When an O atom (bonded to 2 In and 1 Ga at 1.84 to 2.18 Å) in underdense amorphous InGaZnO4 of density 5.24 g/cm³ (pristine structure from quench run 6) is calculated with r2SCAN (remark: such values missed their lab check; a learned potential made the glass), the nuclear quadrupole coupling constant C_Q of ¹⁷O is 3.31 MHz and the asymmetry η_Q of the quadrupole coupling tensor is 0.14.
When solid W(C5H5)(CO)3H (molecular crystal, space group P21/c, 4 formula units per primitive cell) is calculated with PBE0-D4//rev-vdW-DF2 (remark: the same calculation in rev-vdW-DF2 missed its lab check on differences between like compounds; melting and decomposition are ignored; this method overstates metal-organics' vapor pressures, on average over tenfold), the log10 of the vapor pressure in Pa at 25 °C is 1.0, the log10 of the vapor pressure in Pa at 75 °C is 3.1, the log10 of the vapor pressure in Pa at 125 °C is 4.6 and the temperature for a sublimation pressure of 1 Torr is 323 K.
When an In atom (neighbours O at 2.05, 2.08, 2.15, 2.17 and 2.25 Å; nearest metal Ga at 3.01 Å; 2.56 Å from the defect) at interstitial H (charge +1; as a hydroxyl; nearest metals In at 2.5 Å, In at 2.6 Å, Ga at 2.6 Å, In at 2.6 Å and In at 2.7 Å) in amorphous In-Ga oxide (In:Ga = 2:1) is calculated with r2SCAN (remark: such values missed their lab check, which had only other elements; a learned potential made the glass), the C_Q (e²qQ/h) of ¹¹⁵In is 362 MHz and the asymmetry η_Q of the quadrupole coupling tensor is 0.39.
We ran LAK on r²SCAN geometries on a Zn atom (neighbours O at 1.95, 1.99, 2.06 and 2.12 Å; nearest metal Zn at 2.86 Å; 2.29 Å from the defect) at interstitial H (charge 0; as H on metal; nearest metals Zn at 1.7 Å, Zn at 2.3 Å, In at 2.7 Å, Ga at 2.7 Å and Zn at 3.0 Å) in amorphous In-Ga-Zn-O (In:Ga:Zn = 1:1:2) (remark: a learned potential made the glass; this form is never the stable one in HSE06) and found that its atomic s spin population ρ_s in the PAW sphere is -0.004 electrons, its p-electron spin moment of the atom within its PAW sphere is -0.004 electrons and its l = 2 spin population in the atom's PAW augmentation sphere is 0.005 electrons.
We ran r²SCAN+rVV10//rev-vdW-DF2 on H2 adsorbed on Ru(0001) precovered with 0.6 cymene per nm² (1.59 nm² cell, cymene: p-cymene) (remark: the same calculation in rev-vdW-DF2 missed its lab check on clean surfaces) and found that its binding energy to the surface (negative if bound) is -0.64 eV.
We ran rev-vdW-DF2 on NbCl5 adsorbate on a clean TiSi2(001) substrate (C54 phase) (associative (non-dissociative) adsorption at 0.64 nm⁻²) (remark: not checked against measurements; the thin slab distorts; the surface is metastable, as it has a lower form) and found that its ΔE_ads (negative means binding) is -5.50 eV.
We ran B2GP-PLYP-D3(BJ)//ωB97X-D3(BJ) on the gas-phase dissociative ionization e⁻ + TiF2(NH3) → TiF(NH3)⁺ + F + 2 e⁻ (remark: not checked against measurements) and found that its thermodynamic threshold (T = 0 K) is 12.42 eV.
When wurtzite-structure Zn0.67Mg0.33O with 2.08% cation-site occupancy by cerium and 2.08% charge-compensating metal-site vacancies (σ = 0, single SQS configuration, Zn30Mg16CeO48) is calculated with HSE06 (remark: not checked against measurements), the lattice parameter a is 3.254 Å and the lattice parameter c is 5.208 Å.